Computed values

formula & symmetry & method & heat of formation [eV/atom] \\
\hline
LiCuThI6 & P3, No. 143 & vdW-DF-cx & -0.93 \\
Gd(CN2)F & Cmcm & DFT (r2SCAN) & -1.82 \\
Pd5Cd4Si & P4/mmm & DFT (r2SCAN) & -0.46 \\
Ba2PdTiO6 & P3m1, No. 156 & hybrid DFT (HSE06) & -2.29 \\
NaTa4O6 & P4/mmm, No. 123 & r2SCAN+rVV10 & -2.51 \\
Pb(HCO2)2 & Fmm2, No. 42 & DFT (r2SCAN) & -0.97 \\
Y2GeTe7 & Pm, No. 6 & r2SCAN+D4 & -0.79 \\
Na3MgP & P4/nmm, No. 129 & r2SCAN+rVV10 & -0.41 \\